formula; case; method; remark; C_Q(¹⁷O) [MHz]; ηQ
low-density a-InGaZnO4 (ρ = 5.24 g/cm³); "O atom (bonded to 1 In, 2 Ga and 1 Zn; 2.55 Å from the defect) at interstitial H (charge -1; as H on metal; nearest metals Zn at 1.6 Å, Zn at 1.7 Å, Ga at 2.7 Å, Zn at 3.1 Å and In at 3.1 Å)"; DFT-r2SCAN; "such values missed their lab check; a learned potential made the glass; usually not the lowest form at this charge"; -3.12; 0.56